[optB88-vdW] Fe3PdPt3Ni2 (space group Cm) (remark: doubtful: it includes the strain energy of another functional's geometry): mixing enthalpy with respect to C2/m Fe3Pt4Ni2 and C2/m Fe3Pd4Ni2 = 2.268 meV/atom